[r2SCAN meta-GGA] K4CuMnF8 (P4/mmm, no. 123): magnetic moment per atom = 0.4 Bohr magnetons per atom